[DFT (PBEsol)] Si(100)-(2×1) surface made up of H–Si–Si–OH dimers with all OH groups on one side of the row, band of the Si-H stretch of SiH bonded to three Si (one mode per cell) at the reacting site before the step O-H* + HfCl4 → O-HfCl3* + HCl, cell area 1.2 nm²: harmonic frequency ω = 2090 1/cm
[PBEsol ΔSCF on r2SCAN+rVV10 geometries] a-InGaZnO4 (6.9 OH/nm²), Cl atom (bonded to B) of intact adsorbed BCl3, θ = 0.86 nm⁻² (remark: not checked against measurements; one small patch, and a learned potential made the glass; the surface is metastable, as it has a lower form; a bond of the surface opens): EB(Cl 2p3/2) − EB(Cl 2p3/2, Cl bonded to B in BCl3 gas) = -2.86 eV
[CCSD(T) with measured sublimation enthalpies] the reaction Ru(acac)2(CO)2(g) + 6 HCOOH(g) → Ru(s) + 18 CO(g) + 13 H2(g), acac: acetylacetonate: ΔH_rxn(298 K) = 13.79 eV
[r2SCAN+rVV10] polar Pca2₁ ZrO2 containing Yb on 12.5% of cation sites together with compensating O-site vacancies on 3.12% of O sites, σ = 0, Zr28Yb4O62 SQS (one configuration), monodomain, direction 1 = longest axis, direction 3 = +P defined from the fluorite structure (remark: not checked against measurements): elastic constant C44 = 32 GPa, elastic constant C55 = 57 GPa, elastic constant C66 = 89 GPa
[LAK on r2SCAN geometries] amorphous In-Ga-Zn oxide (In:Ga:Zn = 1:3:6), H atom (of a hydroxyl; nearest O at 1.013 and 1.61 Å; its O has Ga at 2.01 Å (which has 4 O), Zn at 2.07 Å (4 O), In at 2.27 Å (5 O)) at interstitial H (charge +1; as a hydroxyl; nearest metals Ga at 2.4 Å, In at 2.6 Å, In at 2.6 Å, Zn at 2.7 Å and Zn at 2.9 Å) (remark: such values missed their lab check, which had only other elements; a learned potential made the glass): ²H quadrupole coupling constant C_Q = 0.159 MHz, electric field gradient asymmetry parameter = 0.03
[ωB97X-D3(BJ)] gaseous GeH3(CF3)⁺, doublet, cation of: (trifluoromethyl)germane: Ge–H distance (center to ligand) = 1.518 Å, germanium–carbon distance = 2.458 Å, ∠C–Ge–H = 95 deg, angle subtended at Ge by two H atoms = 119 deg
[DFT (r2SCAN)] Pt2Si (I4/mmm), (101) slab, 16.4 Å slab, relaxed in the 1×1 cell, cut between atomic planes 1.64 Å apart, with Pt outermost on both sides: workfunction = 5.01 eV; vs measured: Pt2Si (I4/mmm): work function = 5.6 eV (approximate mid-value of reported values)
[LDA on PBEsol geometries] W (Im-3m), C atoms randomly occupying interstitial sites, 12.0 for every 100 atomic sites of the perfect crystal: density of states at the Fermi level = 0.55 states/(eV atom)
[DFT (r2SCAN)] monoclinic HfO2, F_{O}–H_{i} pair, charge -2, at a 4-fold site of O, C1 symmetry, local vibrational mode: the 3rd highest of 3: fraction of the mode's kinetic energy localized on the defect's H atom = 0.96
[r2SCAN + T-matrix and Boltzmann transport] BN (F-43m), Mg_{i} defect, charge state +2, free-carrier scattering neglected, defect concentration 1 × 10²⁰ cm⁻³ (remark: this method missed its lab check on dopants that give free carriers; the defect's scattering is probably a little low): LTC at 300 K with the defect modelled as massless and altering only the interatomic force constants = 322 W m⁻¹ K⁻¹
[CCSD(T)//ωB97X-D3(BJ)] the gas-phase abstraction SiH2Cl2 + SiH3 → SiH2Cl + SiH3Cl: enthalpy change from reactants to products at 298 K = 8.8 kJ/mol
[DFT (r2SCAN)] S segregated at the Σ5 (310)[001] symmetric tilt grain boundary in fcc Cu, 1 solute atom per 0.81 nm² (remark: not checked against measurements): solute energy at the fracture surface, left in place after cleavage, relative to substitutional solution in bulk Cu (negative = segregates) = -2.68 eV
[DFT (PBEsol)] cubic zinc-blende Al0.67Sc0.33N with 16.7% of the cations substituted by Y, 0 GPa, Al24Sc16Y8N48 quasirandom supercell, single configuration (remark: the same calculation in HSE06 missed its lab check): theoretical Eg (counting any defect levels) = 2.36 eV
[r2SCAN on r2SCAN+rVV10 geometries] free-standing (-101) slab of monoclinic (P21/c) Hf0.5Zr0.5O2 with 8 cation layers, 4 H2O adsorbed on each side of the slab per 35 Å² cell, alternating Hf and Zr cation planes (remark: not checked against measurements): relative energy (references: bulk monoclinic P21/c and free H2O, 0 K) = -169.3 meV per cation
[r2SCAN+rVV10] monolayer PtS2 on monolayer GaS in antiparallel AbbA BaC stacking, stacking order: bottom → top, anions: uppercase, in-plane lattices: strained to match (remark: not checked against measurements): E_VBM relative to the top-surface vacuum level, at k = Γ + 0.23(K − Γ) = -6.311 eV, projected weight of the highest-energy valence band state on layer 1 from the bottom = 54 %, projected weight of the highest-energy valence band state on layer 2 from the bottom = 46 %, conduction band edge at a fraction 0.46 of the Γ→M path, referenced to the vacuum level above the slab = -4.651 eV, contribution of layer 1 from the bottom to the conduction band minimum = 3 %, contribution of layer 2 from the bottom to the conduction band minimum = 97 %
[RPBE//rev-vdW-DF2] CH3I adsorbed on Ni-terminated δ-Ni2Si(100) (axes b < a < c) (remark: the same calculation in rev-vdW-DF2 missed its lab check): binding energy to the surface (negative if bound) = -0.43 eV, formation energy relative to CH4(g), HI(g) and H2(g) = 0.31 eV
[r2SCAN+rVV10] pyridine adsorbed on bare rutile SnO2(110), intact molecule, surface coverage 0.78 nm^-2: shortest adsorbate–surface N–Sn distance = 2.25 Å, largest Δd(C-N) on adsorption = 0.010 Å
[B2GP-PLYP-D3(BJ)//ωB97X-D3(BJ)] gas-phase dissociative electron attachment e⁻ + AlHMe2 → AlMe2⁻ + H (remark: not checked against measurements): minimum energy thermochemically required for the reaction at 0 K = 2.73 eV
[r2SCAN + spin-orbit coupling + Boltzmann transport with a constant relaxation time] TaNiP (Pnma), crystal structure from r2SCAN, cell edges b, a, c in order of increasing length (remark: the same calculation in r2SCAN missed its lab check on Hall coefficients for a constant mean free path): normal Hall coefficient at 295 K (low field along a, negative for n-type conduction) = 15.3 ×10⁻¹⁰ m³/C, ordinary Hall coefficient for B ∥ b and ωcτ ≪ 1 at 295 K (RH < 0 for electrons) = 12.4 ×10⁻¹⁰ m³/C, initial slope dρ_H/dB of the ordinary Hall resistivity at 295 K for B ∥ c (negative if electron-like) = -65.8 ×10⁻¹⁰ m³/C, orientation-averaged normal Hall coefficient at 295 K (low field, negative for n-type conduction) = -12.7 ×10⁻¹⁰ m³/C
[ωB97M-V/SMD//B3LYP-D4] Si–Si backbond cleavage by aqueous OH⁻ at Si(OH)-Si in the H-terminated Si9 dimer cluster model of Si(100), 1 M etchant, 3 more waters treated explicitly, associative channel (remark: this method missed its lab check): ΔG(separated reactants → product complex) at 25 °C = -100.8 kJ/mol
[PBE0-D3(BJ)] gaseous CH3C(CH2)CH3: electric dipole moment = 0.59 D, HOMO energy (E_HOMO) = -7.04 eV, theoretical HOMO-LUMO gap = 6.89 eV, zero-point correction = 283.3 kJ/mol, molar entropy in the standard state at 298 K = 290 J/(mol K)
[HSE06-D3(BJ)//r2SCAN+rVV10] β-Si3N4(0001) with 6.0 × 10¹⁴ NH2/cm² and 6.0 × 10¹⁴ NH/cm², etch step (*N)2(*NH)Zr(NH2) + HCl(g) → (*N)2(*NH)ZrCl + NH3(g) (HCl replacing NH2; Zr in place of the reacting Si atom; the site also has a dative bond to *NH), 1.50 nm² surface cell (remark: r2SCAN+rVV10 missed its lab check on barriers; a barrierless path may exist; a higher saddle may lie on the way; the saddle covers only a later part of the step; the saddle may be that of another motion): Ea from the start of the path = 0.35 eV, TS energy relative to isolated reactants = -1.68 eV, max(E_later − E_earlier) over all pairs of states on the reaction pathway, desorption included = 0.50 eV
[transition-state theory on ωB97M-V//r2SCAN+rVV10] otherwise clean GaAs(110), reaction Ga(CH3)2* → GaCH3* + CH3* (decomposition of an adsorbed fragment; the group's CH3 moves to a surface Ga atom that is bonded to its site, and its Ga atom bonds to a surface As atom that is two bonds from its site) at two bonded surface atoms (Ga-CH3 and As-Ga(CH3)2), 1.35 nm² cell (remark: r2SCAN+rVV10 missed its lab check on barriers; a lower path may exist): log10 of the rate constant in s⁻¹ at 400 °C = 6.4, log10 of the rate constant in s⁻¹ at 550 °C = 7.6, log10 of the rate constant in s⁻¹ at 700 °C = 8.4
[ωB97X-D3(BJ)] gas-phase Ta(CH3)3Cl2 + SiH3 → Ta(CH3)3Cl + SiH3Cl abstraction transition state, doublet PES: length of the breaking Ta–Cl bond = 2.66 Å, Ta-Cl Mayer bond order (breaking bond) = 0.33, forming Si–Cl bond length = 2.11 Å, Mayer's bond order for the nascent silicon-chlorine bond = 0.94
[DFT (r2SCAN)] amorphous In-Zn oxide (In:Zn = 1:3), O atom (bonded to 1 In and 3 Zn; 3.02 Å from the defect) at an O vacancy holding one H (charge -1; as H on metal; the missing O was bonded to 3 In and 1 Zn; nearest metals In at 1.7 Å, Zn at 2.0 Å, Zn at 2.2 Å, Zn at 2.7 Å and Zn at 3.0 Å) (remark: not checked against measurements; a learned potential made the glass; it may ionize in a larger cell; metals trap two of the electrons, and in HSE06 such forms are almost never as stable as charge +1; without the cell's charged background, about 0.2 eV higher per unit of positive charge; with the core hole its sign may differ): ΔEB(O 1s, initial state) with respect to the pristine-film O average = 0.23 eV, ΔEB(O 1s, initial state) with respect to the same site in the defect-free cell = 0.20 eV
[LAK on r2SCAN geometries] amorphous In-Ga-Zn oxide (In:Ga:Zn = 5:1:6), Zn atom (bonded to 4 O at 1.90 to 2.42 Å), defect-free, quenched sample 3 (remark: such values missed their lab check; a learned potential made the glass): ⁶⁷Zn quadrupole coupling C_Q (eQV_zz/h) = 43.3 MHz
[r2SCAN-D4//ωB97X-D3(BJ)] gas-phase ion-pair formation e⁻ + ZnEt(OH) → ZnEt⁺ + OH⁻ + e⁻ (remark: not checked against measurements): minimum energy thermochemically required for the reaction at 0 K = 9.68 eV
[LAK on r2SCAN geometries] amorphous oxide with a metal composition of In:Ga:Zn = 3:1:2, O atom (bonded to 3 In and 1 Ga; 3.64 Å from the defect) at an O vacancy (charge 0; the missing O was bonded to 2 In and 1 Ga; nearest metals In at 1.5 Å, In at 1.6 Å, Ga at 2.9 Å, Ga at 3.1 Å and In at 3.4 Å) (remark: such values missed their lab check; a learned potential made the glass; it may ionize in a larger cell; includes a lasting rearrangement of the glass): ¹⁷O NMR quadrupolar coupling parameter C_Q = 2.31 MHz
[TASK] a Si dangling bond (backed by two Ge and one O) near the interface of HfO2/SiO2 on Si0.75Ge0.25(001) strained to Si, 0.4 Å into the Si0.75Ge0.25 from interface 4, the lower (001) face of Si0.75Ge0.25 against SiO2 (remark: one site in one model; one charge is only metastable; the same calculation in HSE06 failed its lab check on Si and SiC): +1/0 CTL relative to the Si0.75Ge0.25 VBM = -0.43 eV
[harmonic transition-state theory on r2SCAN+rVV10//rev-vdW-DF2] formation of AlH3* and N(CH3)3* from AlH3(N(CH3)3)* on the (0001)-oriented Co surface (remark: the same calculation in rev-vdW-DF2 missed its lab check on barriers; it probably has a faster way to split; no saddle, and the path may rise further): log₁₀ of the forward rate constant kf (s⁻¹) at 200 °C = -4.0, log₁₀ of the forward rate constant kf (s⁻¹) at 300 °C = -0.9, log₁₀ of the forward rate constant kf (s⁻¹) at 400 °C = 1.3, log10(k_rev/s⁻¹) at 300 °C, per site at unit coverages = 6.1, log10 γ at 300 °C, γ = reaction probability per gas-surface collision = 0.0
[transition-state theory on ωB97M(2)//PBE0-D3(BJ)] the gas-phase reaction Si(OtBu)4 + NH3 → Si(NH2)(OtBu)3 + tBuOH (remark: not checked against measurements; the barrier from the reactants' complex may be much higher): log10 of the pseudo-first-order rate coefficient (s⁻¹) at 200 °C under 100 Pa of the co-reactant = -16.6, log10 of the pseudo-first-order rate coefficient (s⁻¹) at 300 °C under 100 Pa of the co-reactant = -13.3, log10 of the pseudo-first-order rate coefficient (s⁻¹) at 400 °C under 100 Pa of the co-reactant = -10.9
[hybrid DFT (HSE06)] monoclinic P21/c HfO2 co-doped with Sc (12.5%) and Ta (12.5%) on the cation sublattice, 0 GPa, Hf24Sc4Ta4O64 quasirandom supercell, single configuration (remark: not checked against measurements): average ion-clamped dielectric constant ε∞ = 4.36